Compound & Space group & Case & Method & Remark & Average Fermi velocity [10⁵ m/s] \\
\hline
L12 Cu3Ag & Pm-3m & -1% biaxial strain in the (001) plane & TPSS & doubtful & 8.602 \\
L12 ScPt$_3$ & - & - & PBE & doubtful & 3.771 \\
AuInSSe & P3m1, no. 156 & - & r2SCAN+D3(BJ) & - & 4.318 \\
CuIn & P4/mmm, no. 123 & - & PBEsol+D3(BJ) & doubtful & 10.56 \\
hafnium nitride & F$\bar{4}$3m, no. 216 & - & WC & doubtful & 7.419 \\
L12 LaSn3 & Pm-3m & - & WC & - & 6.221 \\
HfMoN$_2$ & P$\bar{3}$m1, no. 164 & - & PBE & - & 3.660 \\
ordered Hf$_{0.5}$Zr$_{0.5}$N & P$\bar{6}$m2, no. 187 & uniaxial [1$\bar{1}$00] strain of -0.5% & WC & doubtful & 4.698 \\